Computed values

## Sn2SSe in P4/mmm
DFT (r2SCAN) results
formation energy: -0.40 eV per atom

## AgTlI2 in I4/mcm, +1% biaxial strain in the (001) plane, other dimensions held
DFT (PBEsol) results
computed smallest direct gap: 1.251 eV

## Sr$_2$HfTiO$_6$ in No. 87, -1.5% biaxial strain in (001), no Poisson relaxation
DFT (PBEsol) results
energy relative to the unstrained cell: 7.505 meV/atom
mean in-plane stress, positive in tension: -6.194 GPa

## AlSi$_2$TaO$_8$ in No. 119
LAK results
electron effective mass: 1.38 electron masses